Ge in +4% strained Si(001) in the presence of Sb (Δμ = −0.2 eV) was studied in LDA, where its surface energy per unit area equals 0.618 J m⁻², its clearing chemical potential equals -0.956 eV, its average surface stress equals 0.444 N/m, its distance to the nearest phase transition equals 0.70 eV and its segregation energy ΔE_seg equals -0.0581 eV.